At the r2SCAN+rVV10 level, GaN(10-10), with one OH on each top Ga and one H on each top N, after adsorbing 2.0 HCl per nm² (0.99 nm² cell) (remark: from a provisional projection) shows a mean ICOHP of the intact back bonds to N before the modification (surface Ga bonded to 1 Cl of the added atoms) of -5.52 eV and a mean ICOHP of the intact back bonds to N after the modification (surface Ga bonded to 1 Cl of the added atoms) of -5.57 eV.

According to transition-state theory on r2SCAN+rVV10, one Ar atom in Y2O3 in non-crystalline form (at one cell's bottleneck, centred 1.69 Å from the nearest atom of the undisturbed glass, closest contact Ar to O 2.68 Å) (remark: not checked against measurements; a learned potential made the glass; bonds of the glass change; what the saddle joins is unconfirmed; a lower path may be missing; the top is approximate, as no saddle converged; uncertain by an order of magnitude or more; a real film may be far more permeable) has a log10 of the permeability in mol/(m s Pa) (that cell's, dilute gas, 25 °C) of -80.3, a log10 of the permeability in mol/(m s Pa) (that cell's, dilute gas, 200 °C) of -55.9 and a log10 of the permeability in mol/(m s Pa) (that cell's, dilute gas, 400 °C) of -43.6.